r2SCAN run on AlBP2 (P-6m2, no. 187) finished: calculated direct band gap = 0.556 eV
PBE run on Nb3TaN4 (Pmm2, no. 25), under biaxial strain of -3% in the (001) plane finished: longest center-to-vertex distance in the Nb coordination polyhedron = 2.209 Å, out-of-plane strain normal to (001) = 1.994 %
PBEsol run on InScN2 (P-4m2) (remark: without LO-TO splitting) finished: highest Γ-point phonon frequency = 588 cm-1
PET-OMAD-S (machine-learned potential) run on MoWN2 (P-3m1, no. 164), uniaxially strained by +3% along [1-100], zero transverse strain finished: strain energy per atom = 14.07 meV atom⁻¹, uniaxial stress σ (positive in tension) = 14.83 GPa